Simulation summary

Q: What does rVV10 give for CO2 [Pbcn]?
A: The structural energy difference relative to the P42/mnm form is 5.57 meV atom⁻¹.